Computed values

compound  space group  case  theory  cell volume per atom [Å³ per atom]
Mg3Rh2Cu  P4/mmm  -  rSCAN  14.8
Ti2NiAu  P4mm  -1.2% biaxial strain in the (100) plane  PBEsol  14.6
NaCuS  P63/mmc  -  r²SCAN  17.7
Cu2AlBSe4  I-4  -1.5% uniaxial deformation along [001]  PBEsol  18.8